Computed values

Crystal	Space group	Case	Functional	Result
CrMoFe2As4	Pm, No. 6	-	DFT-PBEsol	volume 14.1 Å³ per atom
Ti2VNi3	R-3m, No. 166	+1% strain applied along the [1-100] axis	PET-MAD-S 1.6 (machine-learned potential)	energy relative to the unstrained cell 0.919 meV/atom; uniaxial stress, positive in tension 2.360 GPa